formula; case; theory; remark; result
clean (111) facet of Cu; "reaction HfI4 → HfI3* + I* at a full inhibitor layer of acetic acid (bound by AcOH → C2H3O2* + ½ H2; 6.7 per nm²), less one molecule per cell,, surface cell area 1.48 nm², p = 10 Pa"; transition-state theory on r²SCAN+rVV10; "not checked against measurements; from a constrained structure, not a true saddle; the inhibitors move aside, over an unknown barrier; the top may be a constrained point on the way into the layer; with estimated vibrations"; "log10 of the net rate per site in s⁻¹ at 150 °C, ignoring competing reactions 0.6; log10 of the net rate per site in s⁻¹ at 250 °C, ignoring competing reactions 0.5; log10 of the net rate per site in s⁻¹ at 350 °C, ignoring competing reactions 0.4"
amorphous SiO2 with 4.1 OH per nm²; "reaction O-[C3H9Si]* + Si2Cl6 → O-Si(SiCl3)Cl2* + [C3H9Si]Cl at a full inhibitor layer of (dimethylamino)trimethylsilane (bound by SiMe3(NMe2) + H* → SiC3H9* + C2H7N; 2.8 per nm²), 1.45 nm² cell, gas at 10 Pa"; transition-state theory on r²SCAN+rVV10; "not checked against measurements; an unconfirmed saddle; one patch of a glass that a learned potential made; the slab has a lower form; with estimated vibrations"; "log10 of the net rate per site in s⁻¹ at 250 °C, ignoring competing reactions -18.1; log10 of the net rate per site in s⁻¹ at 400 °C, ignoring competing reactions -14.4; log10 of the net rate per site in s⁻¹ at 550 °C, ignoring competing reactions -12.1"
bare Ru(0001); "reaction [C6H17N2Si]* + Hf(OtBu)4 → OtBu* + [C6H17N2Si]Hf(OtBu)3* (Hf(OtBu)4 = tetrakis(tert-butoxo)hafnium) at a full inhibitor layer of bis(dimethylamino)dimethylsilane (bound by SiMe2(NMe2)2 → SiC6H17N2* + ½ H2; 1.9 per nm²), 1.57 nm² cell, gas at 10 Pa"; transition-state theory on optB88-vdW//r²SCAN+rVV10; "not checked against measurements; a structure isn't fully relaxed; from a constrained structure, not a true saddle; the final products' energy is unknown; with estimated vibrations"; "log10 of the net rate per site in s⁻¹ at 150 °C, ignoring competing reactions -42.6; log10 of the net rate per site in s⁻¹ at 250 °C, ignoring competing reactions -35.5; log10 of the net rate per site in s⁻¹ at 350 °C, ignoring competing reactions -30.6"
amorphous Si₃N₄, surface groups: 4.3 NH₂/nm² + 4.3 NH/nm²; "reaction MoF6 → MoF5* + F* at a full inhibitor layer of acetic acid (bound by AcOH + NH2* → C2H3O2* + NH3; 4.3 per nm²), less one molecule per cell,, surface cell area 1.16 nm², p = 10 Pa"; transition-state theory on optB88-vdW//r²SCAN+rVV10; "not checked against measurements; its edge-sharing tetrahedra may be unusually reactive; one patch of a glass that a learned potential made; the product can fall back, so it assumes a further step that takes 1 s; the slab has a lower form; with estimated vibrations"; "log10 of the net rate per site in s⁻¹ at 250 °C, ignoring competing reactions -2.1; log10 of the net rate per site in s⁻¹ at 400 °C, ignoring competing reactions -4.7; log10 of the net rate per site in s⁻¹ at 550 °C, ignoring competing reactions -6.3"
amorphous Al₂O₃ with 7.2 OH per 100 Å² of surface; "reaction O-H* + MoCp2H2 → O-MoH2(C5H5)* + CpH (MoCp2H2 = bis(cyclopentadienyl)dihydridomolybdenum) at a full inhibitor layer of (dimethylamino)trimethylsilane (bound by SiMe3(NMe2) + H* → SiC3H9* + C2H7N; 2.7 per nm²), less one molecule per cell,, surface cell area 1.11 nm², p = 10 Pa"; transition-state theory on r²SCAN+rVV10; "not checked against measurements; one patch of a glass that a learned potential made; the slab has a lower form; with estimated vibrations"; "log10 of the net rate per site in s⁻¹ at 150 °C, ignoring competing reactions -17.0; log10 of the net rate per site in s⁻¹ at 250 °C, ignoring competing reactions -13.9; log10 of the net rate per site in s⁻¹ at 350 °C, ignoring competing reactions -11.8"
amorphous HfO₂ with 6.7 OH per 100 Å² of surface; "reaction [C4H10O3P]H* + Hf(OtBu)4 → [C4H10O3P]Hf(OtBu)3* + tBuOH (Hf(OtBu)4 = tetrakis(tert-butoxo)hafnium) at a full inhibitor layer of butylphosphonic acid (bound by BuPO3H2 + OH* → PC4H10O3* + H2O; 3.3 per nm²), surface cell area 1.19 nm², p = 10 Pa"; transition-state theory on optB88-vdW//r²SCAN+rVV10; "not checked against measurements; crowded by its periodic images; one patch of a glass that a learned potential made; with estimated vibrations"; "log10 of the net rate per site in s⁻¹ at 150 °C, ignoring competing reactions -7.9; log10 of the net rate per site in s⁻¹ at 250 °C, ignoring competing reactions -7.7; log10 of the net rate per site in s⁻¹ at 350 °C, ignoring competing reactions -7.5"
clean (110) facet of W; "reaction BuNH2 → C4H10N* + H* (by N-H scission; BuNH2 = butylamine), surface cell area 1.13 nm², p = 10 Pa"; transition-state theory on rev-vdW-DF2//r²SCAN+rVV10; "this method missed its lab check on sticking probabilities; with estimated vibrations"; "log10 of the net rate per site in s⁻¹ at 150 °C, ignoring competing reactions 3.3; log10 of the net rate per site in s⁻¹ at 250 °C, ignoring competing reactions 4.3; log10 of the net rate per site in s⁻¹ at 350 °C, ignoring competing reactions 4.3; log10 of the net rate per site in s⁻¹ at 450 °C, ignoring competing reactions 3.8"
clean (110) facet of Mo; "reaction [C5H14NSi]* + TaCl5 → Cl* + [C5H14NSi]TaCl4* at a full inhibitor layer of (dimethylamino)trimethylsilane (bound by SiMe3(NMe2) → SiC5H14N* + ½ H2; 2.0 per nm²), surface cell area 1.54 nm², p = 10 Pa"; transition-state theory on r²SCAN+rVV10; "not checked against measurements; an upper limit; with estimated vibrations"; "log10 of the net rate per site in s⁻¹ at 250 °C, ignoring competing reactions 4.1; log10 of the net rate per site in s⁻¹ at 400 °C, ignoring competing reactions 4.0; log10 of the net rate per site in s⁻¹ at 550 °C, ignoring competing reactions 3.8"
bare TiN(100) slab; "reaction MoOCl4 → MoOCl3* + Cl* at a full inhibitor layer of aniline (bound by aniline → C6H6N* + ½ H2; 4.5 per nm²), surface cell area 1.78 nm², p = 10 Pa"; transition-state theory on optB88-vdW//r²SCAN+rVV10; "not checked against measurements; an unconfirmed saddle; its electronic state is in doubt; other bonds change too; the adsorbed precursor is ionized, so this holds only at about one per cell; the product can fall back, so it assumes a further step that takes 1 s; the top may be a constrained point on the way into the layer; with estimated vibrations"; "log10 of the net rate per site in s⁻¹ at 250 °C, ignoring competing reactions -7.1; log10 of the net rate per site in s⁻¹ at 400 °C, ignoring competing reactions -8.7; log10 of the net rate per site in s⁻¹ at 550 °C, ignoring competing reactions -9.7"